Computed values

- RhSi (Pnma), In migration by the interstitial mechanism, axes b < a < c: optB86b-vdW on r2SCAN geometries (remark: not checked against measurements) energy barrier for migration parallel to [010] 2.05 eV, migration barrier in all three dimensions 2.12 eV, transition-state solution energy of In, highest saddle, vs. elemental bulk In 5.71 eV